Simulation summary

Crystal; Symmetry; Theory; DOS at the Fermi level [per eV per atom]
Pt5ZnP; P4/mmm; DFT (r2SCAN); 0.40